{"compound": "BiZnO2F", "space_group": "P4mm", "method": "r²SCAN", "electric field gradient V_zz at F [×10²¹ V/m²]": 4.71, "EFG asymmetry parameter η at the F site": 0.00}
{"compound": "Cs2PuO2Cl4", "space_group": "C2/m", "method": "r2SCAN+rVV10", "electron density-of-states effective mass [m_0]": 10, "effective density of states in the conduction band at 300 K [cm⁻³]": 8.3e+20, "energy distance to the next-lowest conduction band with the same spin orientation [eV]": 0.16, "absolute energy difference between the majority- and minority-spin conduction band edges [eV]": 0.32, "effective mass of a hole (m*_h) [m_0]": 3.4, "DOS effective mass m*_DOS (holes) [m_0]": 2.3}
{"compound": "CaFe2In9", "space_group": "P6/mmm", "method": "r²SCAN", "magnetization M [Bohr magnetons per atom]": 0.0}
{"compound": "Zr3InC2 MAX phase", "method": "r²SCAN", "density of states at the Fermi energy [per eV per atom]": 0.25}
{"compound": "FeInAlF6", "space_group": "C2", "method": "r2SCAN+U", "elastic stiffness C46 [GPa]": 3.7}
{"compound": "PrTaO4", "space_group": "P2_1/c", "method": "r²SCAN", "mean Bader atomic volume of praseodymium [Å^3]": 16.9, "mean Bader atomic volume of tantalum [Å^3]": 9.1, "mean Bader atomic volume of oxygen [Å^3]": 13.7}
{"compound": "MgZr4C2Bi", "space_group": "P-6m2", "method": "r²SCAN", "mean net atomic charge of Zr from Bader analysis [e]": 1.36, "mean net atomic charge of C from Bader analysis [e]": -2.26, "mean net atomic charge of Bi from Bader analysis [e]": -0.89}
{"compound": "Sc(OH)I2·5H2O", "space_group": "P-1", "method": "r2SCAN+rVV10 shifted to the HSE06 gap", "refractive index in the long-wavelength limit": 1.69, "clamped-ion dielectric permittivity ε(∞)": 2.85, "refractive index at a wavelength of 589 nm": 1.72, "optical birefringence (λ → ∞)": 0.055, "birefringence at 589 nm": 0.057, "V_d": 34}
{"compound": "Pd2AgSb", "space_group": "Fm-3m", "method": "r²SCAN", "K_0 [GPa]": 129}
{"compound": "PdAgAu2", "space_group": "P4/mmm", "method": "r²SCAN", "density of states at the Fermi energy [per eV per atom]": 0.28}
{"compound": "Ca2Ru2Ga2C", "space_group": "C2/m", "method": "r²SCAN", "volume per atom [A^3/atom]": 18}
{"compound": "PbSn2Se3", "space_group": "P-3m1", "method": "r2SCAN+rVV10", "CIE L*": 82, "a*": 0.00, "color parameter b*": -4, "chroma (C*_ab)": 4}
{"compound": "CaCd2NpO6", "space_group": "R3", "method": "r²SCAN", "effective mass of conduction electrons within the a–b plane [m_0]": 5.3, "m_e*[001] [m_0]": 42}
{"compound": "ZnWO3F2", "space_group": "Cmcm", "method": "r2SCAN shifted to the HSE06 gap", "direct absorption onset at α = 1 μm⁻¹ [eV]": 5.27, "computed blueshift of the absorption onset from the bandgap [eV]": 0.20, "direct absorption onset at α = 10 μm⁻¹ [eV]": 5.83, "α at 589 nm (direct transitions only) [per μm]": 0.00, "theoretical maximum power conversion efficiency of a 0.5 μm thick solar cell from direct absorption [%]": 0.0}
{"compound": "C13H11Br2NO", "space_group": "P-1", "method": "r2SCAN+rVV10 shifted to the HSE06 gap", "refractive index in the long-wavelength limit": 2.00, "clamped-ion dielectric permittivity ε(∞)": 3.99, "refractive index at a wavelength of 589 nm": 2.17, "optical birefringence (λ → ∞)": 0.754, "birefringence at 589 nm": 0.985, "direct absorption onset at α = 1 μm⁻¹ [eV]": 2.65}
{"compound": "Zr2Rh", "space_group": "I4/mmm", "method": "r²SCAN", "ε_1 at 633 nm": 0.09, "imaginary part of the dielectric function at 633 nm": 29}